Q: What does r2SCAN meta-GGA give for La2Rh3Ga2 (Cmcm)?
A: The volume is 20.2 Å³/atom.

Task: estimate the r2SCAN meta-GGA result for hexagonal Cu6Ga4Y (P-6m2, hexagonal).
Answer: volume 14.6 Å³/atom

Task: estimate the r²SCAN+rVV10 result for cubic MnTe4V2 (Fd-3m, cubic).
Answer: volume 26.9 Å³/atom

Task: estimate the r²SCAN+rVV10 result for monoclinic Cl6CuKOs (C2, monoclinic).
Answer: volume 25.5 Å³/atom

Q: What does r2SCAN meta-GGA give for orthorhombic Lu3O7Ta (Cmcm, orthorhombic)?
A: The volume is 12.5 Å³/atom.

Q: What does r2SCAN meta-GGA give for cubic MgO6RuSr2 (Fm-3m, cubic)?
A: The volume is 12.1 Å³/atom.

Task: estimate the r2SCAN meta-GGA result for tetragonal Al5Ir4Ti (P4/mmm, tetragonal).
Answer: volume 14.0 Å³/atom

Task: estimate the r2SCAN meta-GGA result for CsGaO2 (Cmce).
Answer: volume 19.3 Å³/atom

Task: estimate the r2SCAN meta-GGA result for tetragonal Ca14LaSr (P4/mmm, tetragonal).
Answer: volume 43.8 Å³/atom

Q: What does r2SCAN meta-GGA give for Hf2Ta3Si4 (P21/c)?
A: The volume is 16.2 Å³/atom.

Q: What does r2SCAN meta-GGA give for hexagonal Bi4CaO13Si3 (P63, hexagonal)?
A: The volume is 13.6 Å³/atom.

Task: estimate the r2SCAN meta-GGA result for Ba8PtIn2 (C2/m).
Answer: volume 43.6 Å³/atom

Q: What does r2SCAN meta-GGA give for trigonal CaCu2LaPd2 (P-3m1, trigonal)?
A: The volume is 20.9 Å³/atom.

Q: What does r2SCAN meta-GGA give for tetragonal BrF6K3Se (P4/mbm, tetragonal)?
A: The volume is 19.4 Å³/atom.

Q: What does r2SCAN meta-GGA give for CaBePu2N4 (Cmcm)?
A: The volume is 13.6 Å³/atom.

Task: estimate the r²SCAN+U result for tetragonal MnO7RuSr3 (I4mm, tetragonal).
Answer: volume 12.9 Å³/atom